Computed values

Calculations on the O_S defect in triclinic Ge4SeS3 [P-1] (chemically ordered alloy, 2i site, 3 Ge neighbors, mean bond length 2.43 Å) with r²SCAN+rVV10 yield an oxygen Bader net charge at a total defect charge of 0 of -1.27 e and an oxygen Bader net charge at a total defect charge of -2 of -1.28 e.